| compound | theory | remark | shortest distance to an Ru atom at the most stable adsorption site [Å] | adatom height at the lowest-energy site, relative to the outermost atom of the clean surface [Å] | net Bader charge at the lowest-energy adsorption site [e] | adatom spin moment magnitude (Hirshfeld) at the preferred adsorption site [μB] | relative energy of the hcp site with respect to the fcc site [eV] |
|---|---|---|---|---|---|---|---|
| single Ag atom adsorbed on Ru(0001) at a biaxial strain of −1.5% | r2SCAN+rVV10 | the program warned about an electronic state | 2.73 | 2.24 | 0.06 | 0.00 | 0.000 |